DFT results

Q: What does PET-OMat-S (machine-learned potential) give for Sc2Rh4ZnIn [R-3m, #166]?
A: The VRH shear modulus G is 64.52 GPa, the aggregate Young's modulus Y (VRH) is 168.5 GPa, the c11 is 235.4 GPa, the c12 is 103.0 GPa, the c13 is 96.53 GPa and the c33 is 239.6 GPa.

Q: What does PET-MAD-S 1.6 (machine-learned potential) give for Sr2CoVO6 [Fm-3m, #225]?
A: The VRH shear modulus G is 114.0 GPa, the aggregate Young's modulus Y (VRH) is 283.8 GPa, the c11 is 304.7 GPa, the c12 is 125.0 GPa, the c44 is 133.8 GPa and the Poisson's ratio from the Hill-averaged bulk and shear moduli is 0.244.

Q: What does PET-OMat-S (machine-learned potential) give for Ir3Pd [Pmmn]?
A: The VRH shear modulus G is 88.03 GPa, the aggregate Young's modulus Y (VRH) is 239.8 GPa, the Poisson's ratio from the Hill-averaged bulk and shear moduli is 0.362, the longitudinal sound speed in the polycrystalline material is 4.595 km/s, the polycrystalline transverse sound velocity is 2.137 km/s and the Debye temperature derived from elastic moduli is 292.4 K.

Task: estimate the PET-OMAD-S (machine-learned potential) result for Sr3Mg3In2Ga [P-62m, #189].
Answer: VRH shear modulus G 13.40 GPa, aggregate Young's modulus Y (VRH) 35.24 GPa, c11 43.24 GPa, c12 23.14 GPa, c13 28.79 GPa and c33 37.12 GPa